Simulation summary

Crystal	Symmetry	Method	Result
SrZrTeO6	P-31c	r²SCAN	magnitude of the O quadrupole coupling constant 6.10 MHz; highest-frequency O NQR line 1.82 MHz
Sc4Co2CuZn	R-3m	r²SCAN	magnitude of the Cu quadrupole coupling constant 0.855 MHz; highest-frequency Cu NQR line 0.427 MHz; Vzz(Zn) -0.22 ×10²¹ V/m²; electric field gradient asymmetry η at the zinc nucleus 0.00; magnitude of the Zn quadrupole coupling constant 0.644 MHz; highest-frequency Zn NQR line 0.193 MHz
TaIrZn2	Pmmn	r²SCAN	magnitude of the Zn quadrupole coupling constant 19.7 MHz; highest-frequency Zn NQR line 5.59 MHz
Ra2NbMoO6	Fm-3m	r2SCAN+U	magnitude of the O quadrupole coupling constant 2.36 MHz; highest-frequency O NQR line 0.708 MHz
LiH2Cl	Amm2	r2SCAN+rVV10	magnitude of the H quadrupole coupling constant 0.215 MHz; highest-frequency H NQR line 0.164 MHz; Vzz(Cl) -3.29 ×10²¹ V/m²; electric field gradient asymmetry η at the chlorine nucleus 0.15; magnitude of the Cl quadrupole coupling constant 6.50 MHz; highest-frequency Cl NQR line 3.26 MHz
KLi2AcBi2	P-3m1	r2SCAN+rVV10	magnitude of the Li quadrupole coupling constant 0.198 MHz; highest-frequency Li NQR line 0.099 MHz; Vzz(Ac) -0.03 ×10²¹ V/m²; electric field gradient asymmetry η at the actinium nucleus 0.00; Vzz(Bi) 6.12 ×10²¹ V/m²; electric field gradient asymmetry η at the bismuth nucleus 0.00
RbK2Cu2F7	I4/mmm	r2SCAN+U	magnitude of the K quadrupole coupling constant 1.41 MHz; highest-frequency K NQR line 0.705 MHz; Vzz(Cu) 30.2 ×10²¹ V/m²; electric field gradient asymmetry η at the copper nucleus 0.00; magnitude of the Cu quadrupole coupling constant 160 MHz; highest-frequency Cu NQR line 80.2 MHz
Ba2LaSe3	P-3m1	r2SCAN+rVV10	magnitude of the La quadrupole coupling constant 12.4 MHz; highest-frequency La NQR line 2.65 MHz